crystal  space group  case  method  remark  result
Al2TeSe4  I4/m  under uniaxial strain of -1% in the [110] direction  r2SCAN meta-GGA  -  lattice constant c 6.380 Å; density 4.418 g/cm³; mean distance to the nearest neighbour 2.474 Å; shortest distance from Te to its first shell of neighbours 2.838 Å; longest distance from Te to its first shell of neighbours 2.840 Å; mean transverse strain 0.099 %
BaSr2AlO  P4/mmm  -  optB86b-vdW  -  density of states within about 0.2 eV of the Fermi level 0.831 states/eV per atom
Ca2Ni3Sn  R-3m  -  r2SCAN meta-GGA  -  resistivity from phonons at 300 K (in the basal plane) 39.55 μΩ cm; resistivity from phonons at 300 K (along c) 17.67 μΩ cm; electron-phonon coupling constant λ 0.377; electrons' mean free path at 300 K 5.240 nm
CoCuGa2  I-4m2  -  SCAN  doubtful: it includes the strain energy of another functional's geometry  formation energy -0.10 eV/atom